NiPtHfO6 [P42nm], at 600 K
functional: r2SCAN+U
Λ_median of heat-carrying phonons: 20 nm
thermal-conductivity-weighted median phonon group velocity: 2.5 km/s
median lifetime of heat-carrying phonons: 7.4 ps

CaMn3Cl8 [R-3m], at a temperature of 300 K
functional: r2SCAN+U+rVV10
Λ_median of heat-carrying phonons: 17 nm
thermal-conductivity-weighted median phonon group velocity: 2.4 km/s
median lifetime of heat-carrying phonons: 6.6 ps

InGeTe3 [P-31m], at a temperature of 300 K
functional: r2SCAN+rVV10
Λ_median of heat-carrying phonons: 35 nm
thermal-conductivity-weighted median phonon group velocity: 1.8 km/s
median lifetime of heat-carrying phonons: 17 ps

hexagonal-diamond Ge [P63/mmc], at 300 K
functional: r²SCAN
Λ_median of heat-carrying phonons: 210 nm
thermal-conductivity-weighted median phonon group velocity: 2.8 km/s
median lifetime of heat-carrying phonons: 82 ps

half-Heusler LiAlSi, at a temperature of 600 K
functional: r²SCAN
Λ_median of heat-carrying phonons: 15 nm
thermal-conductivity-weighted median phonon group velocity: 4.6 km/s
median lifetime of heat-carrying phonons: 2.7 ps

CuZnPtO4 [Imma], at a temperature of 600 K
functional: r²SCAN
Λ_median of heat-carrying phonons: 69 nm
thermal-conductivity-weighted median phonon group velocity: 2.7 km/s
median lifetime of heat-carrying phonons: 21 ps

SC16 GaAs, at a temperature of 300 K
functional: r²SCAN
Λ_median of heat-carrying phonons: 180 nm
thermal-conductivity-weighted median phonon group velocity: 2.6 km/s
median lifetime of heat-carrying phonons: 69 ps

L12 Ni3Ge [Pm-3m], at 300 K
functional: r²SCAN
Λ_median of heat-carrying phonons: 10 nm
thermal-conductivity-weighted median phonon group velocity: 2.5 km/s
median lifetime of heat-carrying phonons: 3.7 ps

GeTe2 [I-42d], at 300 K
functional: r2SCAN+rVV10
Λ_median of heat-carrying phonons: 15 nm
thermal-conductivity-weighted median phonon group velocity: 1.3 km/s
median lifetime of heat-carrying phonons: 12 ps

1T-SnSe2 [P-3m1], at 300 K
functional: r2SCAN+rVV10
Λ_median of heat-carrying phonons: 31 nm
thermal-conductivity-weighted median phonon group velocity: 2.3 km/s
median lifetime of heat-carrying phonons: 11 ps

MgIn2N2 [R-3m], at a temperature of 300 K
functional: r²SCAN
Λ_median of heat-carrying phonons: 35 nm
thermal-conductivity-weighted median phonon group velocity: 2.8 km/s
median lifetime of heat-carrying phonons: 12 ps

2H delafossite CuFeO2, at a temperature of 300 K
functional: r2SCAN+U
Λ_median of heat-carrying phonons: 110 nm
thermal-conductivity-weighted median phonon group velocity: 3.9 km/s
median lifetime of heat-carrying phonons: 24 ps

BaZn2(AsO4)2 [R-3], at 300 K
functional: r²SCAN
Λ_median of heat-carrying phonons: 14 nm
thermal-conductivity-weighted median phonon group velocity: 2.4 km/s
median lifetime of heat-carrying phonons: 6.1 ps

CoMnO4 [Pmc21], at 600 K
functional: r2SCAN+U+rVV10
Λ_median of heat-carrying phonons: 31 nm
thermal-conductivity-weighted median phonon group velocity: 5.1 km/s
median lifetime of heat-carrying phonons: 5.9 ps

RbCrSe2 [R3m], at a temperature of 300 K
functional: r²SCAN
Λ_median of heat-carrying phonons: 17 nm
thermal-conductivity-weighted median phonon group velocity: 2.0 km/s
median lifetime of heat-carrying phonons: 8.3 ps

NaLaCoWO6 [P21], at a temperature of 300 K
functional: r2SCAN+U
Λ_median of heat-carrying phonons: 32 nm
thermal-conductivity-weighted median phonon group velocity: 2.7 km/s
median lifetime of heat-carrying phonons: 10 ps